{"compound": "Sc4Bi3Se", "space_group": "Cmmm", "system": "at 4.5 GPa", "method": "vdW-DF-cx", "N(E) within ~0.2 eV of E_F [states/eV per atom]": 0.370}
{"compound": "YScInN3", "space_group": "No. 44", "system": "-0.75% uniaxial strain along [001]", "method": "HSE06 hybrid DFT", "calculated bandgap energy [eV]": 2.29}
{"compound": "Sc2Ti2Ir3", "space_group": "No. 166", "system": "+3% uniaxial strain along [1-100]", "method": "DFT (PBEsol)", "N(E) within ~0.2 eV of E_F [states/eV per atom]": 0.481, "E_strained − E_unstrained [meV per atom]": 8.015, "uniaxial stress (tension positive) [GPa]": 5.085}
{"compound": "Ga3SbSe2Te4", "space_group": "No. 6", "method": "Hartree-Fock", "lowest photon energy hν with α ≥ 10 μm⁻¹ [eV]": 6.356, "optical reflectivity at a wavelength of 589 nm [%]": 19.87, "index of refraction at 589 nm": 2.608, "index of refraction at 193 nm": 4.408, "optical extinction coefficient at a wavelength of 193 nm": 0.281}